According to r2SCAN, tetragonal BeOs$_4$ReW$_2$B$_2$ (space group P4/mbm) has a reflectivity at 58.4 nm (TDDFT) of 42.1 %, a reflectivity at 30.4 nm (TDDFT) of 0.78 %, a TD-DFT optical penetration depth δ$_p$ at λ = 58.4 nm of 4.4 nm and a TD-DFT optical penetration depth δ$_p$ at λ = 30.4 nm of 20.4 nm.

According to LDA, RhB (space group P63/mmc) has a reflectivity at 58.4 nm (TDDFT) of 20.6 %, a reflectivity at 30.4 nm (TDDFT) of 1.97 %, a TD-DFT optical penetration depth δ$_p$ at λ = 58.4 nm of 6.0 nm and a TD-DFT optical penetration depth δ$_p$ at λ = 30.4 nm of 12.8 nm.

According to r2SCAN, orthorhombic OsWSi (space group Pnma) has a reflectivity at 58.4 nm (TDDFT) of 40.4 %, a reflectivity at 30.4 nm (TDDFT) of 0.46 %, a TD-DFT optical penetration depth δ$_p$ at λ = 58.4 nm of 6.4 nm and a TD-DFT optical penetration depth δ$_p$ at λ = 30.4 nm of 19.3 nm.

At the r2SCAN level, orthorhombic CoSCl$_8$ (space group I2$_1$2$_1$2$_1$) shows a reflectivity at 58.4 nm (TDDFT) of 10.2 %, a reflectivity at 30.4 nm (TDDFT) of 0.34 %, a TD-DFT optical penetration depth δ$_p$ at λ = 58.4 nm of 9.6 nm, a TD-DFT optical penetration depth δ$_p$ at λ = 30.4 nm of 165.2 nm and an absorption length ratio L$_{abs}$(30.4 nm)/L$_{abs}$(58.4 nm) of 17.2.

At the LDA level, LiBaCl3 (space group P4/mbm) shows a reflectivity at 58.4 nm (TDDFT) of 16.7 %, a reflectivity at 30.4 nm (TDDFT) of 0.50 %, a TD-DFT optical penetration depth δ$_p$ at λ = 58.4 nm of 7.1 nm, a TD-DFT optical penetration depth δ$_p$ at λ = 30.4 nm of 117.4 nm and an absorption length ratio L$_{abs}$(30.4 nm)/L$_{abs}$(58.4 nm) of 16.4.

At the r2SCAN level, monoclinic Ir$_{15}$Mo$_3$Li$_2$ (space group C2/m) shows a reflectivity at 58.4 nm (TDDFT) of 31.3 %, a reflectivity at 30.4 nm (TDDFT) of 2.36 %, a TD-DFT optical penetration depth δ$_p$ at λ = 58.4 nm of 3.9 nm and a TD-DFT optical penetration depth δ$_p$ at λ = 30.4 nm of 10.6 nm.

According to r2SCAN, hexagonal AlBeAc$_3$S$_7$ (space group P6$_3$) has a reflectivity at 58.4 nm (TDDFT) of 9.6 %, a reflectivity at 30.4 nm (TDDFT) of 0.41 %, a TD-DFT optical penetration depth δ$_p$ at λ = 58.4 nm of 9.8 nm, a TD-DFT optical penetration depth δ$_p$ at λ = 30.4 nm of 126.6 nm and an absorption length ratio L$_{abs}$(30.4 nm)/L$_{abs}$(58.4 nm) of 12.9.

According to r2SCAN, monoclinic C$_9$H (space group C2/m) has a reflectivity at 58.4 nm (TDDFT) of 23.7 %, a reflectivity at 30.4 nm (TDDFT) of 1.73 %, a TD-DFT optical penetration depth δ$_p$ at λ = 58.4 nm of 6.3 nm and a TD-DFT optical penetration depth δ$_p$ at λ = 30.4 nm of 25.6 nm.

At the LDA level, spinel GeSi$_2$N$_4$ shows a reflectivity at 58.4 nm (TDDFT) of 42.1 %, a reflectivity at 30.4 nm (TDDFT) of 1.44 %, a TD-DFT optical penetration depth δ$_p$ at λ = 58.4 nm of 5.6 nm and a TD-DFT optical penetration depth δ$_p$ at λ = 30.4 nm of 25.2 nm.

At the r2SCAN level, MgOsB4 (space group Pbam) shows a reflectivity at 58.4 nm (TDDFT) of 30.4 %, a reflectivity at 30.4 nm (TDDFT) of 0.92 %, a TD-DFT optical penetration depth δ$_p$ at λ = 58.4 nm of 8.8 nm and a TD-DFT optical penetration depth δ$_p$ at λ = 30.4 nm of 32.5 nm.

At the LDA level, tetragonal yttrium platinum borocarbide (YPt$_2$B$_2$C) (space group I4/mmm) shows a reflectivity at 58.4 nm (TDDFT) of 11.9 %, a reflectivity at 30.4 nm (TDDFT) of 2.52 %, a TD-DFT optical penetration depth δ$_p$ at λ = 58.4 nm of 8.5 nm and a TD-DFT optical penetration depth δ$_p$ at λ = 30.4 nm of 12.6 nm.

At the r2SCAN level, WAlB (space group Cmcm) shows a reflectivity at 58.4 nm (TDDFT) of 28.9 %, a reflectivity at 30.4 nm (TDDFT) of 0.14 %, a TD-DFT optical penetration depth δ$_p$ at λ = 58.4 nm of 10.2 nm and a TD-DFT optical penetration depth δ$_p$ at λ = 30.4 nm of 34.9 nm.

According to r2SCAN, PbCl2-type ThS2 (space group Pnma) has a reflectivity at 58.4 nm (TDDFT) of 9.5 %, a reflectivity at 30.4 nm (TDDFT) of 1.03 %, a TD-DFT optical penetration depth δ$_p$ at λ = 58.4 nm of 10.5 nm, a TD-DFT optical penetration depth δ$_p$ at λ = 30.4 nm of 42.2 nm and an absorption length ratio L$_{abs}$(30.4 nm)/L$_{abs}$(58.4 nm) of 4.0.

At the r2SCAN level, Ce3MgAlS7 (space group P63) shows a reflectivity at 58.4 nm (TDDFT) of 4.7 %, a reflectivity at 30.4 nm (TDDFT) of 0.61 %, a TD-DFT optical penetration depth δ$_p$ at λ = 58.4 nm of 14.6 nm, a TD-DFT optical penetration depth δ$_p$ at λ = 30.4 nm of 66.5 nm and an absorption length ratio L$_{abs}$(30.4 nm)/L$_{abs}$(58.4 nm) of 4.6.